Calculated properties

Crystal; System; Theory; Remark; Result
low-density amorphous InGaZnO4 (4.75 g/cm³); "In atom (bonded to 5 O; to 6 O without the defect; 2.57 Å from the defect) at an O vacancy (charge 0; the missing O was bonded to 2 In, 1 Ga and 1 Zn; nearest metals Zn at 1.8 Å, Ga at 1.9 Å, In at 2.6 Å, In at 2.6 Å and Ga at 3.3 Å)"; r2SCAN; "such values missed their lab check, which had only other elements; a learned potential made the glass"; "nuclear quadrupole interaction constant C_Q(¹¹⁵In) 249 MHz; electric field gradient asymmetry parameter 0.82"
amorphous indium gallium zinc oxide with an atomic ratio of In:Ga:Zn = 10:1:1; In atom (bonded to 5 O at 2.08 to 2.25 Å), quenched sample no. 1, free of defects; HSE06 on r2SCAN geometries; "such values missed their lab check, which had only other elements; a learned potential made the glass"; nuclear quadrupole interaction constant C_Q(¹¹⁵In) 242 MHz
a-InZnO (In:Zn = 5:1); "In atom (bonded to 5 O; 3.04 Å from the defect) at interstitial H (charge -1; as a hydroxyl; nearest metals In at 2.5 Å, In at 2.6 Å, In at 2.6 Å, In at 2.7 Å and In at 3.0 Å)"; LAK on r2SCAN geometries; "such values missed their lab check, which had only other elements; a learned potential made the glass; it may ionize in a larger cell; metals trap two of the electrons, and in HSE06 such forms are almost never as stable as charge +1; includes a lasting rearrangement of the glass"; nuclear quadrupole interaction constant C_Q(¹¹⁵In) 276 MHz
amorphous indium gallium zinc oxide with an atomic ratio of In:Ga:Zn = 2:1:1; "In atom (with a share of the trapped electrons; neighbours O at 2.09, 2.13, 2.21 and 2.22 Å; nearest metal In at 2.84 Å; 2.54 Å from the defect) at interstitial H (charge -1; as a hydroxyl; nearest metals Ga at 2.4 Å, In at 2.5 Å, In at 2.6 Å, Zn at 2.7 Å and In at 3.0 Å)"; HSE06 on r2SCAN geometries; "such values missed their lab check, which had only other elements; a learned potential made the glass; it may ionize in a larger cell; metals trap two of the electrons, and in HSE06 such forms are almost never as stable as charge +1"; "nuclear quadrupole interaction constant C_Q(¹¹⁵In) 221 MHz; electric field gradient asymmetry parameter 0.69"
amorphous indium gallium zinc oxide with an atomic ratio of In:Ga:Zn = 2:3:1; In atom (bonded to 5 O at 2.11 to 2.21 Å) (the higher in coupling of 2 such), quenched sample no. 2, free of defects; HSE06 on r2SCAN geometries; "such values missed their lab check, which had only other elements; a learned potential made the glass"; nuclear quadrupole interaction constant C_Q(¹¹⁵In) -110 MHz
amorphous indium gallium zinc oxide with an atomic ratio of In:Ga:Zn = 3:1:2; "In atom (with a share of the trapped electrons; neighbours O at 2.27, 2.33 and 2.35 Å; nearest metal Zn at 3.32 Å; 1.66 Å from the defect) at an O vacancy (charge 0; the missing O was bonded to 2 In and 1 Ga; nearest metals In at 1.7 Å, In at 2.3 Å, Ga at 2.4 Å, Ga at 3.1 Å and Zn at 3.5 Å)"; LAK on r2SCAN geometries; "such values missed their lab check, which had only other elements; a learned potential made the glass; it may ionize in a larger cell"; "nuclear quadrupole interaction constant C_Q(¹¹⁵In) 109 MHz; electric field gradient asymmetry parameter 0.65"
In2O3 in the amorphous state; "In atom (neighbours O at 2.04, 2.11, 2.11, 2.14 and 2.17 Å; nearest metal In at 3.10 Å; 2.07 Å from the defect) at an O vacancy (charge +2; the missing O was bonded to 3 In; nearest metals In at 2.1 Å, In at 2.1 Å, In at 2.3 Å, In at 3.5 Å and In at 3.6 Å)"; HSE06 on r2SCAN geometries; "such values missed their lab check, which had only other elements; a learned potential made the glass; includes a lasting rearrangement of the glass"; "nuclear quadrupole interaction constant C_Q(¹¹⁵In) 195 MHz; electric field gradient asymmetry parameter 0.60"
a-InGaO (In:Ga = 1:1); "In atom (bonded to 6 O; 3.78 Å from the defect) at an O vacancy holding two H (charge +2; as one H on metal and a hydroxyl; the missing O was bonded to 1 In and 2 Ga; nearest metals In at 2.0 Å, Ga at 2.2 Å, Ga at 2.2 Å, Ga at 3.2 Å and In at 3.3 Å)"; r2SCAN; "such values missed their lab check, which had only other elements; a learned potential made the glass; the structure isn't a minimum in HSE06"; "nuclear quadrupole interaction constant C_Q(¹¹⁵In) 140 MHz; electric field gradient asymmetry parameter 0.67"
amorphous In-Ga-Zn oxide (In:Ga:Zn = 1:3:6); In atom (bonded to 6 O at 2.02 to 2.37 Å), defect-free, quenched sample 3; LAK on r2SCAN geometries; "such values missed their lab check, which had only other elements; a learned potential made the glass"; nuclear quadrupole interaction constant C_Q(¹¹⁵In) -297 MHz
amorphous indium gallium zinc oxide with an atomic ratio of In:Ga:Zn = 3:1:1; "In atom (with a share of the trapped electrons; neighbours O at 2.16, 2.17, 2.23 and 2.28 Å; nearest metal In at 2.88 Å; 1.66 Å from the defect) at an O vacancy (charge 0; the missing O was bonded to 3 In; nearest metals In at 1.7 Å, In at 1.8 Å, In at 2.2 Å, In at 3.2 Å and Ga at 3.6 Å)"; LAK on r2SCAN geometries; "such values missed their lab check, which had only other elements; a learned potential made the glass"; "nuclear quadrupole interaction constant C_Q(¹¹⁵In) 130 MHz; electric field gradient asymmetry parameter 0.65"
amorphous indium gallium zinc oxide with an atomic ratio of In:Ga:Zn = 3:2:1; In atom (bonded to 6 O at 2.11 to 2.44 Å), quenched sample no. 1, free of defects; r2SCAN; "such values missed their lab check, which had only other elements; a learned potential made the glass"; "nuclear quadrupole interaction constant C_Q(¹¹⁵In) -217 MHz; electric field gradient asymmetry parameter 0.89"
amorphous In-Ga-Zn oxide (In:Ga:Zn = 1:2:1); "In atom (bonded to 5 O; to 4 O without the defect; 3.92 Å from the defect) at an O vacancy holding one H (charge -1; as H on metal; the missing O was bonded to 2 In and 1 Ga; nearest metals Ga at 1.6 Å, In at 1.9 Å, In at 2.3 Å, In at 3.2 Å and Zn at 3.3 Å)"; LAK on r2SCAN geometries; "such values missed their lab check, which had only other elements; a learned potential made the glass; metals trap two of the electrons, and in HSE06 such forms are almost never as stable as charge +1"; nuclear quadrupole interaction constant C_Q(¹¹⁵In) -411 MHz